At the LAK level, NaCu4Sb2 (R-3m) (r2SCAN-relaxed structure) shows a ballistic conductance per unit area across the (0001) plane of 0.0421 ×10¹⁵ S/m², a ballistic conductance per unit area across the (10-10) plane of 0.460 ×10¹⁵ S/m², a ballistic conductance per unit area across the (11-20) plane of 0.438 ×10¹⁵ S/m² and a ballistic conductance per unit area across the (10-11) plane of 0.456 ×10¹⁵ S/m².
At the a mean-field microkinetic model on r2SCAN+rVV10//rev-vdW-DF2 (worse than guessing on published processes) level, thermal atomic layer deposition of Rh on Rh(211) from Rh(CH2CHCH2)3 and N2H4, with Rh(CH2CHCH2)3 dosed first (doses: 10 Pa for 2 s then 100 Pa for 10 s, with 5 s purges) (remark: this model missed its lab check; every site acts as a step edge in the model; the precursor already loosens a ligand as it lands; the model has no sink for the precursor's carbon, so any that stays limits growth; the slab's lower magnetic state isn't used; no growth of Rh, with solid C favoured; that may be false, as this functional puts deposition too far uphill) shows a net Rh growth per cycle at 100 °C of 0.039 atoms/nm².
According to PBEsol on HSE06 geometries, a Si vacancy with added 2 H (charge +1; spin moment 1 μB; 3.8 Å into the Si from the interface; nearest its centre are H at 1.0 Å, H at 1.0 Å and Si at 2.2 Å) in a stack of Si3N4 layer on the (001) surface of silicon (remark: atoms' shifts narrowly missed their lab check; one small model of the interface) has an initial-state Si 2p core-electron binding energy shift (ΔCEBE) induced by the defect on one atom lying 4.0 Å from its centre, the higher in value of 2 classes at that radius of 0.16 eV, a change in Si 2p binding energy on introducing the defect (initial-state model, single atom, lower in value of 2 kinds of site 4.1 Å from the defect centre) of 0.04 eV, an initial-state Si 2p core-electron binding energy shift (ΔCEBE) induced by the defect on one atom lying 4.1 Å from its centre, the higher in value of 2 classes at that radius of 0.34 eV, a defect-induced initial-state N 1s CLS of a single atom at 4.3 Å from the centre of the defect of 0.19 eV, a defect-induced initial-state N 1s CLS of a single atom at 4.4 Å from the centre of the defect of 0.19 eV and a defect-induced initial-state Si 2p CLS of a single atom at 4.5 Å from the centre of the defect of 0.10 eV.
At the transition-state theory with Eckart tunneling on ωB97M-V//ωB97X-D3(BJ) level, the gas-phase abstraction Ti(N(CH3)2)4 + H → Ti(CH3NCH2)(N(CH3)2)3 + H2 (remark: not checked against measurements) shows a log10 of the reaction efficiency k/k_coll at 100 °C in the high-pressure limit of -3.4, a log10 of the reaction efficiency k/k_coll at 200 °C in the high-pressure limit of -3.1, a log10 of the reaction efficiency k/k_coll at 300 °C in the high-pressure limit of -2.8 and a log10 of the reaction efficiency k/k_coll at 400 °C in the high-pressure limit of -2.7.